DFT results

Calculations on an O atom (bonded to 2 In and 1 Zn; 3.31 Å from the defect) at an O vacancy (charge 0; the missing O was bonded to 2 Ga and 2 Zn; nearest metals Ga at 1.4 Å, Zn at 1.6 Å, Zn at 2.3 Å, Ga at 2.4 Å and Zn at 3.5 Å) in am-InGaZnO₄ with LAK on r²SCAN geometries (remark: such values missed their lab check; a learned potential made the glass) yield a C_Q(¹⁷O) of 3.93 MHz.